- C<sub>16</sub>H<sub>10</sub>Br<sub>2</sub>F<sub>4</sub>N<sub>2</sub> (space group P-1): r2SCAN+rVV10 Br 4p electron count per atom (filled states) 5.3, occupied Br 4p band center relative to the valence band maximum -1.40 eV, F 2p electron count per atom (filled states) 5.1, occupied F 2p band center relative to the valence band maximum -6.89 eV
- Co3Al2Si3O12 (space group Ia-3d): r2SCAN+U O 2p electron count per atom (filled states) 5.2, occupied O 2p band center relative to the valence band maximum -3.73 eV
- Sc<sub>2</sub>MgRh (space group P4/mmm): r2SCAN Sc 3d electron count per atom (filled states) 1.9, E<sub>F</sub>-referenced center of mass of the occupied Sc 3d partial DOS -1.96 eV, Rh 4d electron count per atom (filled states) 8.4, E<sub>F</sub>-referenced center of mass of the occupied Rh 4d partial DOS -3.03 eV
- BaV<sub>2</sub>F<sub>8</sub> (space group C2/m): r2SCAN+U Ba 5p electron count per atom (filled states) 6.0, occupied Ba 5p band center relative to the valence band maximum -11.34 eV, V 3d electron count per atom (filled states) 2.9, occupied V 3d band center relative to the valence band maximum -2.32 eV, F 2p electron count per atom (filled states) 5.7, occupied F 2p band center relative to the valence band maximum -4.54 eV